First-principles data

Formula & Symmetry & Case & Method & Remark & Result \\
\hline
Mn$_2$NiIn$_3$ & P4/mmm & - & PBEsol+DMFT & - & maximum PM-phase persistent d-shell moment 3.211 Bohr magnetons; largest equal-time local magnetic moment of any d shell 3.419 Bohr magnetons \\
TaWTi$_2$C$_4$ & C2/m & - & PBEsol+DMFT & - & maximum PM-phase persistent d-shell moment 0.043 Bohr magnetons; largest equal-time local magnetic moment of any d shell 1.507 Bohr magnetons; mass enhancement factor 1.029 \\
Fe5Pt6Co & Cmmm & - & PBEsol+DMFT & - & maximum PM-phase persistent d-shell moment 2.745 Bohr magnetons; largest equal-time local magnetic moment of any d shell 2.925 Bohr magnetons \\
LuMn$_2$Sn$_2$ & I4/mmm & - & PBEsol+DMFT & not the ground state & maximum PM-phase persistent d-shell moment 3.125 Bohr magnetons; largest equal-time local magnetic moment of any d shell 3.366 Bohr magnetons \\
Fe$_3$Pt$_2$Pd$_5$ & P4/mmm & - & PBEsol+DMFT & - & maximum PM-phase persistent d-shell moment 2.862 Bohr magnetons; largest equal-time local magnetic moment of any d shell 3.009 Bohr magnetons \\
Ta4FeP & P4/mcc & +2.4% biaxial strain in the (001) plane, other dimensions held & PBEsol+DMFT & - & maximum PM-phase persistent d-shell moment 0.276 Bohr magnetons; largest equal-time local magnetic moment of any d shell 1.760 Bohr magnetons; mass enhancement factor 1.099 \\
ScRuIn$_5$ & P4/mmm & - & PBEsol+DMFT & - & maximum PM-phase persistent d-shell moment 0.109 Bohr magnetons; largest equal-time local magnetic moment of any d shell 1.434 Bohr magnetons; mass enhancement factor 1.073 \\
TaNbWMo & F-43m & uniaxially strained by +0.75% along [001] & PBEsol+DMFT & - & maximum PM-phase persistent d-shell moment 0.086 Bohr magnetons; largest equal-time local magnetic moment of any d shell 1.739 Bohr magnetons; mass enhancement factor 1.047 \\
Cd$_2$LaRh & Cmcm & uniaxially strained by +3% along [010] & PBEsol+DMFT & - & maximum PM-phase persistent d-shell moment 0.031 Bohr magnetons; largest equal-time local magnetic moment of any d shell 1.087 Bohr magnetons; mass enhancement factor 1.036 \\
TaV$_3$B$_4$ & Cm & ordered Cm structure & PBEsol+DMFT & - & maximum PM-phase persistent d-shell moment 0.074 Bohr magnetons; largest equal-time local magnetic moment of any d shell 1.781 Bohr magnetons; mass enhancement factor 1.162 \\
ZrV$_2$N & Cmmm & - & PBEsol+DMFT & - & maximum PM-phase persistent d-shell moment 0.305 Bohr magnetons; largest equal-time local magnetic moment of any d shell 1.854 Bohr magnetons; mass enhancement factor 1.292 \\
Sr2Fe4GeP3 & Amm2 & - & PBEsol+DMFT & - & maximum PM-phase persistent d-shell moment 0.234 Bohr magnetons; largest equal-time local magnetic moment of any d shell 1.707 Bohr magnetons; mass enhancement factor 1.373 \\
Co$_2$Ag$_2$Cu & I4mm & - & PBEsol+DMFT & - & maximum PM-phase persistent d-shell moment 1.145 Bohr magnetons; largest equal-time local magnetic moment of any d shell 1.704 Bohr magnetons; mass enhancement factor 3.328 \\
Ru$_7$Co & Fm-3m & - & PBEsol+DMFT & - & maximum PM-phase persistent d-shell moment 0.239 Bohr magnetons; largest equal-time local magnetic moment of any d shell 1.587 Bohr magnetons; mass enhancement factor 1.271 \\
BaNbS3 & Pm-3m & - & PBEsol+DMFT & - & maximum PM-phase persistent d-shell moment 0.189 Bohr magnetons; largest equal-time local magnetic moment of any d shell 1.694 Bohr magnetons; mass enhancement factor 1.144 \\
Mn$_2$RuGa & P4/mmm & same cell size and shape as Mn$_2$FeGa & PBEsol+DMFT & - & maximum PM-phase persistent d-shell moment 2.256 Bohr magnetons; largest equal-time local magnetic moment of any d shell 2.792 Bohr magnetons \\